DFT results

[r2SCAN] CaMn2I6 (P-31m), Se substituting for I, 1 in 18: net spin moment of the cell = 29 μB, largest spin moment on one atom = 4.638 μB
[PBEsol] AuAg₄Al (010) (Cmmm, orthorhombic), thickness t = 6.3 Å: surface energy = 1.2 J/m2
[PBEsol] LiCrBr₄, V_Cr⁰ in a sheet, 36-atom host supercell, chemical potentials taken from the elemental phases: formation energy = 4.3 eV
[HSE06] AuCu4Si (C2/m), neutral Si vacancy, 24-atom cell, from the pure elements (remark: doubtful: it includes the strain energy of another functional's geometry): formation energy = -0.1 eV
[SevenNet-0 (machine-learned potential)] Sc₄Rh₂PdZn (R3̄m, rhombohedral), Rh_Pd⁰, 32-atom host supercell, chemical potentials taken from the elemental phases: formation energy = -0.3 eV
[PBEsol] NiCo (P2/m, monoclinic): density of states within about 0.4 eV of the Fermi level = 1.152 states/eV per atom, spin polarisation near the Fermi level = -64.57 %, largest spin moment on one atom = 1.699 μB [observed: NiCo (Fm-3m): ordered moment = 1.8 μB (for Co, neutron diffraction)]
[PBEsol] Hf2Zn2Ga (P4/mbm), Sn substituting for Ga, 1 in 6: substitution energy = 0.3 eV
[r2SCAN] Mn₃V₂PtC₂ (Cm, monoclinic) (remark: doubtful): formation energy = -0.3 eV/atom
[HSE06+D3(BJ)] ZnC (P3̄m1, trigonal), B_C, 1/18 substitution: density of states within about 0.4 eV of the Fermi level = 0.125 states/eV per atom
[PBEsol] Ag₈Cu (P3̄1m, trigonal): lowest optical phonon at the zone centre (negative if imaginary) = 64.02 cm⁻¹
[r2SCAN] Pd₄Ge₄SeS₃ (P1, triclinic): formation energy = -0.5 eV/atom
[HSE06] Sc₅N₄ (R3̄m, rhombohedral), V_N⁰ (site 1 of 2), supercell of 36 atoms, under nitrogen-rich conditions (remark: doubtful: it includes the strain energy of another functional's geometry): formation energy = 4.7 eV